1. zincblende gallium(III) arsenide, Hg_Ga defect, charge -1, atom: Ga with 4 As at 2.41 to 2.46 Å, 4.0 Å from the defect: r2SCAN ΔSCF (remark: such values missed their lab check, which had only other elements; one k-point can split like atoms by about 0.3 eV) Ga 2p binding energy shift with respect to the pristine bulk -0.29 eV, initial-state contribution to the Ga 2p core-level shift relative to the perfect crystal -0.28 eV, final-state contribution to the Ga 2p core-level shift relative to the perfect crystal -0.01 eV
2. amorphous oxide of Ga and Zn in the atomic ratio 1:1, O atom (bonded to 1 Ga and 3 Zn at 1.84 to 2.32 Å), defect-free, quenched sample 4: LAK on r2SCAN geometries (remark: such values missed their lab check; a learned potential made the glass) nuclear quadrupole coupling constant C_Q of ¹⁷O 3.45 MHz
3. Σ = 13 (320)[001] symmetrical tilt grain boundary decorated with boron in face-centred cubic Cu, interstitial, 1.45 solute atoms per nm²: LAK + Landauer transport (remark: the same calculation in r2SCAN missed its lab check on pure metals' clean boundaries; may not be converged) impurity-induced excess boundary resistance (resistance × area) 0.063 fΩ m², AR 0.184 fΩ m², ⟨R⟩, average electron reflection probability 17.6 %, specific Landauer conductance (per unit area) 0.9579 ×10¹⁵ S/m²
4. amorphous SiO2 with an OH coverage of 4.1 nm⁻², etch step (*O)2SiF(OH) + HF(g) + NH3(g) → (*O)2SiF2 + H2O(g) + NH3(g) (HF replacing OH, with NH3 as the proton's relay), at a site where one Si atom starts bonded to F at 1.59, O at 1.59, O at 1.61, O at 1.63 Å, 1.45 nm² cell: r2SCAN+rVV10 (remark: one patch of a glass that a learned potential made; one site of one small amorphous model; the reference surface relaxed to a lower form; the saddle covers only a later part of the step; the surface is metastable, as it has a lower form) difference in zero-point energy between the transition state and the adsorbed state (TS minus adsorbed) 0.03 eV, ZPE correction to the transition-state energy (vs. separated reactants) 0.24 eV
5. substitutional As on Si sites at the MoSi2(110)/TiN(111) interface (tetragonal MoSi2, N-terminated TiN), one solute atom per 0.71 nm², matched at 4:9 surface cells, rotated by 0.1°, TiN strained by 0.9% and 0.6%: DFT-PBEsol (remark: the same calculation in r2SCAN missed its lab check; an idealized interface, with no sites tried inside the TiN; the fracture surfaces are metastable) Rice-Wang strengthening energy per solute atom (positive = strengthening, negative = embrittling), solute remaining on the MoSi2 surface -1.12 eV
6. clean aluminum (111) surface, ordered monolayer of the alcohol C4H10O (R-OH → RO* + ½ H2, R = butyl): r2SCAN+rVV10 on rev-vdW-DF2 geometries (remark: this kind of calculation missed its lab check) grafting density giving the lowest per-molecule energy (of 3.63, 4.15 and 4.84) 3.63 molecules/nm²
7. oxygen vacancy with incorporated nitrogen near the interface between amorphous Al2O3 and the amorphous InGaZnO4 beneath it, 2.0 Å into the amorphous Al2O3 from interface 1: DFT-HSE06 (remark: one site in one model; a lower state of another sort isn't counted; a lower structure may be missing; the defect moves or rebonds away from this site; includes a wider rearrangement of the stack; an unsure charge correction; not checked against measurements) energy of reaction for passivation, atoms referenced to N2 molecules, Fermi energy at midgap of a-InGaZnO4 (negative = exothermic) 0.26 eV, passivation reaction energy with NH3 as source and 3/2 H2 as by-product, EF at mid-gap of amorphous InGaZnO4 (negative if exothermic) 1.37 eV
8. monoclinic HfO2 (P21/c), Al on Hf's site next to In on Hf's site, charge -1, spin 1/2, about C1 symmetry, nucleus: Hf with 7 O at 2.07 to 2.21 Å, 3.13 Å from the atom with the most spin: DD-PBE0 on HSE06 geometries (remark: this charge is never the stable one) N↑ − N↓ in the atom's Voronoi cell -0.004 electrons
9. zinc-blende GaP (F-43m), Si on Ga's site next to a vacancy of Ga, charge +1, spin 3/2, about Cs symmetry: r2SCAN on HSE06 geometries (remark: the ground state is unsure) N↑ − N↓ summed over all Ga atoms 0.20 electrons, N↑ − N↓ summed over all P atoms 2.79 electrons, N↑ − N↓ summed over all Si atoms 0.02 electrons
10. a-InGaZnO (In:Ga:Zn = 5:1:3), O atom (bonded to 3 In and 1 Zn; 3.38 Å from the defect) at an O vacancy (charge 0; the missing O was bonded to 2 In and 2 Zn; nearest metals Zn at 1.6 Å, Zn at 1.7 Å, In at 2.0 Å, In at 2.3 Å and Ga at 3.3 Å): LAK on r2SCAN geometries (remark: such values missed their lab check; a learned potential made the glass; the structure isn't a minimum in HSE06) nuclear quadrupole coupling constant C_Q of ¹⁷O 1.82 MHz
11. MoOF4(g) + (CH3)3CNH2(g) → MoO((CH3)3CNH)F3(g) + HF(g): transition-state theory with Eckart tunneling on ωB97M-V//ωB97X-D3(BJ) (remark: this method missed its lab check on rates) log₁₀ reaction probability per collision (100 °C, high-pressure limit) -9.0, log₁₀ reaction probability per collision (200 °C, high-pressure limit) -8.3, log₁₀ reaction probability per collision (300 °C, high-pressure limit) -7.9, log₁₀ reaction probability per collision (400 °C, high-pressure limit) -7.5
12. 3C-silicon carbide, Pt_i migration, path: the lowest for long-range travel, charge +2: DFT-r2SCAN (remark: a rival form or path lies close; not checked against measurements) migration barrier at a hydrostatic volumetric strain of -1.5% 2.217 eV, migration barrier at a hydrostatic volumetric strain of +1.5% 2.405 eV, Em at -2% biaxial (001) in-plane strain, most favourable orientation 1.719 eV, Em at +2% biaxial (001) in-plane strain, most favourable orientation 2.134 eV, migration energy at -1% strain under uniaxial stress along [110], most favorable orientation 2.085 eV, migration energy at +1% strain under uniaxial stress along [110], most favorable orientation 2.276 eV
13. diamond cubic silicon (Fd-3m, No. 227), Te_Si–As_Si pair, net spin 1 μB at charge +2 and 0 μB at charge +1: HISS (remark: it has rearranged away from the named sites; the pair isn't bound at some charges; one vibration describes it poorly; such barriers missed their lab check, and real ones can be far lower) classical hole capture barrier at charge +1 from the configuration coordinate diagram 0.02 eV, Marcus activation energy for hole capture by the defect in charge state +1 0.00 eV
14. osmium (Os) (P6_3/mmc, No. 194), freestanding 1.08-nm-thick (0001)-oriented thin film, 5 atomic layers, with 7.7 O atoms/nm² adsorbed in an ordered layer on the top face, 300 K, current along [1-100]: DFT-r2SCAN (remark: not checked against measurements) ballistic conductance per unit width for a Fermi level shift of -0.2 eV 16.4 G₀/nm, ballistic conductance per unit width for a Fermi level shift of -0.1 eV 16.8 G₀/nm, ballistic conductance per unit width for a Fermi level shift of +0.1 eV 16.7 G₀/nm, ballistic conductance per unit width for a Fermi level shift of +0.2 eV 17.1 G₀/nm
15. TiC (Fm-3m), S trapped at a vacancy of C, S next to 6 Ti: DFT-r2SCAN partial charge on sulfur from Bader analysis -1.24 e, V_Bader(S) 16.0 Å^3
16. cubic diamond (carbon), Si_C–B_C pair, charge 0, spin 1/2, about C3v symmetry: DD-PBE0 on HSE06 geometries N↑ − N↓ summed over all B atoms 0.30 electrons, N↑ − N↓ summed over all C atoms 0.52 electrons, N↑ − N↓ summed over all Si atoms 0.18 electrons
17. Ni(CH2CHCH2)Cp adsorbed on Ni/Si-terminated NiSi(111) precovered with 2.6 Si per nm², 1.16 nm² cell: r2SCAN+rVV10//rev-vdW-DF2 (remark: the same calculation in rev-vdW-DF2 missed its lab check on clean surfaces; it binds differently on the clean surface) adsorption energy difference from the bare surface (positive if weaker) 0.14 eV
18. a-InGaZnO (In:Ga:Zn = 3:1:2), H atom (of a hydroxyl; nearest O at 0.973 and 2.02 Å; its O has Ga at 1.83 Å (which has 4 O), In at 2.19 Å (6 O)) at interstitial H (charge -1; as a hydroxyl; nearest metals Ga at 2.3 Å, In at 2.6 Å, In at 2.8 Å, In at 2.8 Å and Ga at 3.0 Å): LAK on r2SCAN geometries (remark: such values missed their lab check, which had only other elements; a learned potential made the glass; it may ionize in a larger cell; metals trap two of the electrons, and in HSE06 such forms are almost never as stable as charge +1) electric quadrupole coupling constant C_Q of the ²H nucleus 0.263 MHz, quadrupolar asymmetry parameter ηQ 0.06
19. *CH2CH + *O → *C2H2 + *OH on Rh(100): rev-vdW-DF2 (remark: a lower path, on which other bonds change too, may exist) breaking C-H bond distance at the TS 1.36 Å, H···O distance in the TS geometry (bond making) 1.31 Å, imaginary frequency of the transition state (magnitude, rigid slab) 1476 1/cm, net Bader charge of the adsorbate at the transition state -0.94 e, E_ZPE(TS) − E_ZPE(IS) -0.08 eV
20. glassy In2O3, O atom (bonded to 4 In; 2.88 Å from the defect) at interstitial H (charge +1; as a hydroxyl; nearest metals In at 2.5 Å, In at 2.6 Å, In at 2.7 Å, In at 2.8 Å and In at 3.0 Å): DFT-r2SCAN (remark: not checked against measurements; a learned potential made the glass; without the cell's charged background, about 0.2 eV higher per unit of positive charge; with the core hole its sign may differ) initial-state O 1s core-level shift (CLS) from the mean O binding energy in the defect-free film 0.25 eV, initial-state ΔBE(O 1s) vs. the same atom without the defect 0.01 eV
21. amorphous oxide of Ga and Zn in the atomic ratio 2:1, Zn atom (bonded to 4 O at 1.94 to 2.07 Å), defect-free, quenched sample 4: r2SCAN with semicore states (remark: such values missed their lab check; a learned potential made the glass) zinc-67 quadrupolar coupling C_Q 26.0 MHz
22. a-InGaZnO (In:Ga:Zn = 2:1:1), In atom (bonded to 6 O at 2.14 to 2.41 Å), defect-free, quenched sample 8: LAK on r2SCAN geometries (remark: such values missed their lab check, which had only other elements; a learned potential made the glass) indium-115 quadrupolar coupling C_Q 216 MHz
23. added tungsten atom in amorphous SiOₓ at x = 1.5, charge +3, mean over cells' lowest sites: DFT-r2SCAN (remark: the glass is a bond-switching model; charge or spin leaves the guest in some cells) total magnetisation 1 μ_B
24. gaseous NiF2, name: nickel difluoride: G0W0@ωB97X-D3(BJ)//ωB97X-D3(BJ) (remark: not checked against measurements) electron binding energy of occupied level 13, numbered downward from the highest with degenerate levels taken together 35.9 eV, electron binding energy of occupied level 14, numbered downward from the highest with degenerate levels taken together 36.4 eV